Simulation summary

* Ac2MnSnO6 (space group C2/m): r²SCAN+U shortest Sn–O bond length 2.06 Å, shortest Mn–O bond length 2.15 Å, shortest Ac–O bond length 2.48 Å
* Pr(NH2SO3)3·2H2O (space group P-1, triclinic): r²SCAN+rVV10 shortest H–O bond length 0.97 Å, shortest N–H bond length 1.02 Å, shortest S–O bond length 1.45 Å, shortest Pr–O bond length 2.43 Å
* C8H4CaO4 (space group P2_1/c, monoclinic): r²SCAN+rVV10 shortest H–C bond length 1.08 Å, shortest C–O bond length 1.26 Å, closest C–C contact distance 1.39 Å, shortest Ca–O bond length 2.32 Å
* GaHCl2 (space group C2/c, monoclinic): r²SCAN+rVV10 shortest Ga–H bond length 1.52 Å, shortest Ga–Cl bond length 2.17 Å
* Sc2CoAs (space group Amm2): r²SCAN shortest Co–As bond length 2.53 Å, shortest Sc–Co bond length 2.68 Å
* LaPaV2O8 (lanthanum protactinium vanadium oxide) (space group I-4, tetragonal): r²SCAN shortest V–O bond length 1.72 Å, shortest Pa–O bond length 2.18 Å, shortest La–O bond length 2.45 Å
* CoPdSi (cobalt palladium silicide) (space group P4/nmm, tetragonal): r²SCAN shortest Co–Si bond length 2.26 Å, shortest Pd–Si bond length 2.39 Å
* Na2Ag3OsO6 (sodium silver osmium oxide) (space group C2/m, monoclinic): r²SCAN shortest Os–O bond length 1.88 Å, shortest Ag–O bond length 2.06 Å, shortest Na–O bond length 2.30 Å
* V3Ni2Pd2As4 (vanadium nickel palladium arsenide) (space group Pm, monoclinic): r²SCAN shortest Ni–As bond length 2.29 Å, shortest Pd–As bond length 2.41 Å, shortest V–As bond length 2.43 Å
* SnV2Cl6 (tin vanadium chloride) (space group C2/m, monoclinic): r²SCAN+U+rVV10 shortest V–Cl bond length 2.49 Å, shortest Sn–Cl bond length 2.81 Å
* Li3RhO4 (lithium rhodium oxide) (space group C2/m, monoclinic): r²SCAN shortest Rh–O bond length 1.88 Å, shortest Li–O bond length 2.00 Å
* La4PSe2S (space group P2/m, monoclinic): r²SCAN+rVV10 shortest La–P bond length 2.93 Å, shortest La–S bond length 2.95 Å, shortest La–Se bond length 3.07 Å
* AcO(OH) (space group P2_1, monoclinic): r²SCAN shortest O–H bond length 0.97 Å, shortest Ac–O bond length 2.48 Å
* Sc-Cu-Ag compound ScCuAg2 (space group I-4m2, tetragonal): r²SCAN shortest Cu–Ag bond length 2.85 Å, shortest Sc–Ag bond length 2.85 Å, shortest Sc–Cu bond length 2.85 Å
* Li4NiPdO6 (lithium nickel palladium oxide) (space group C2, monoclinic): r²SCAN+U shortest Ni–O bond length 1.88 Å, shortest Pd–O bond length 1.99 Å, shortest Li–O bond length 2.02 Å
* KFe(SO5)(SO4) (space group P2_1/m, monoclinic): r²SCAN+U closest O–O contact distance 1.44 Å, shortest S–O bond length 1.44 Å, shortest Fe–O bond length 1.90 Å, shortest K–O bond length 2.66 Å
* K4SnS4 (space group P42/nmc): r²SCAN+rVV10 shortest Sn–S bond length 2.40 Å, shortest K–S bond length 3.18 Å
* Sc-Fe-Al compound Sc2FeAl3 (space group R-3m, rhombohedral): r²SCAN shortest Fe–Al bond length 2.60 Å, shortest Sc–Al bond length 3.02 Å
* Sr3ScV2O9 (strontium scandium vanadium oxide) (space group P-3m1, trigonal): r²SCAN+U shortest V–O bond length 1.85 Å, shortest Sc–O bond length 2.06 Å, shortest Sr–O bond length 2.73 Å
* NaBaScF6 (sodium barium scandium fluoride) (space group P-31c, trigonal): r²SCAN shortest Sc–F bond length 2.02 Å, shortest Na–F bond length 2.27 Å, shortest Ba–F bond length 2.62 Å
* Ag(AsF6)F (space group Imma, orthorhombic): r²SCAN shortest As–F bond length 1.71 Å, shortest Ag–F bond length 2.01 Å
* Ag2BiGeSe4 (space group Pmn2_1, orthorhombic): r²SCAN+rVV10 shortest Ge–Se bond length 2.38 Å, shortest Ag–Se bond length 2.60 Å, shortest Bi–Se bond length 2.77 Å
* BaLaPd8B2 (barium lanthanum palladium boride) (space group P6/mmm, hexagonal): r²SCAN shortest Pd–B bond length 2.18 Å, closest Pd–Pd contact distance 2.77 Å, shortest La–Pd bond length 3.14 Å, shortest Ba–Pd bond length 3.20 Å
* Ti-Ta-Nb compound Ti2Ta3Nb2 (space group C2/m, monoclinic): r²SCAN shortest Ta–Nb bond length 2.81 Å, shortest Ti–Nb bond length 2.83 Å
* YSeCl (space group Pmmn, orthorhombic): r²SCAN+rVV10 shortest Y–Cl bond length 2.66 Å, shortest Y–Se bond length 2.83 Å
* Sr-Ca-Al compound Sr4CaAl9 (space group R-3m, rhombohedral): r²SCAN closest Al–Al contact distance 2.69 Å, shortest Sr–Al bond length 3.24 Å, shortest Ca–Al bond length 3.68 Å
* Ac2ScInO6 (actinium scandium indium oxide) (space group P2_1/c, monoclinic): r²SCAN shortest Sc–O bond length 2.10 Å, shortest In–O bond length 2.17 Å, shortest Ac–O bond length 2.50 Å
* Cs3LaNp2Se6 (cesium lanthanum neptunium selenide) (space group C2/m, monoclinic): r²SCAN+rVV10 shortest Np–Se bond length 2.97 Å, shortest La–Se bond length 3.02 Å, shortest Cs–Se bond length 3.58 Å
* Ta-Nb-Fe compound Ta3Nb2Fe2 (space group I4/mmm, tetragonal): r²SCAN shortest Ta–Fe bond length 2.68 Å, closest Nb–Nb contact distance 2.78 Å
* Ta-Rh-Pt compound Ta2Rh3Pt4 (space group C2/m, monoclinic): r²SCAN shortest Ta–Rh bond length 2.68 Å, closest Pt–Pt contact distance 2.73 Å, shortest Rh–Pt bond length 2.75 Å
* Er-Hg compound ErHg2 (space group P6/mmm, hexagonal): r²SCAN closest Hg–Hg contact distance 2.80 Å, shortest Er–Hg bond length 3.28 Å
* ScMnCuSi2 (scandium manganese copper silicide) (space group I-4m2, tetragonal): r²SCAN closest Si–Si contact distance 2.30 Å, shortest Cu–Si bond length 2.38 Å, shortest Mn–Si bond length 2.38 Å, shortest Sc–Si bond length 2.94 Å